Simulation summary

SnCuAsSb (R3m, No. 160)
functional: SevenNet-l3i5 (machine-learned potential)
lowest optical phonon at the zone centre (negative if imaginary): 31.16 cm⁻¹

Cd4SnGeO8 (C2/m), +1.5% biaxial strain in the (010) plane
functional: MACE-MPA-0 (machine-learned potential)
remark: without LO-TO splitting
highest zone-center phonon frequency: 584 cm⁻¹

KIBr$_{2}$ (R$\bar{3}$m, No. 166)
functional: PET-OMAD-S+D3(BJ) (machine-learned potential)
lowest optical phonon at the zone centre (negative if imaginary): 43.23 cm⁻¹

Au$_{4}$Sc$_{2}$YLaSi$_{4}$ (C2/m, No. 12)
functional: HSE
volume: 19.9 Å³ per atom

SnSi7 (P-4m2), -1% biaxial strain in the (001) plane
functional: r²SCAN
volume: 21.4 Å³ per atom

Zn$_{2}$Pd$_{2}$La$_{4}$BC (I4/mmm, No. 139), -2.4% strain applied along the [100] axis
functional: HSE
theoretical band gap: 0.00 eV

inverse perovskite InLa$_{3}$O
functional: DFT-LDA
remark: without LO-TO splitting
highest zone-center phonon frequency: 373 cm⁻¹

TiSi$_{3}$C$_{4}$ (Amm2, No. 38)
functional: PET-OMAD-S (machine-learned potential)
lowest optical phonon at the zone centre (negative if imaginary): 175.1 cm⁻¹